Computed values

At the transition-state theory on r²SCAN+rVV10 (no better than guessing on published processes) level, the initial uptake of Si(NCO)4 with no inhibitor on bare Cu(111) versus amorphous Si<sub>3</sub>N<sub>4</sub> with 4.3 NH<sub>2</sub> and 4.3 NH per nm² (precursor pressure of 10 Pa) (remark: this method missed its lab check on sticking probabilities; first steps on ideal surfaces, not a film's selectivity; one patch of a glass that a learned potential made; the slab has a lower form; this approach missed its lab check on selectivity; uptake on Cu(111) may be too high) shows an orders of magnitude by which uptake on Cu(111) is faster than on Si<sub>3</sub>N<sub>4</sub> at 150 °C of -7.3 and an orders of magnitude by which uptake on Cu(111) is faster than on Si<sub>3</sub>N<sub>4</sub> at 250 °C of -5.7.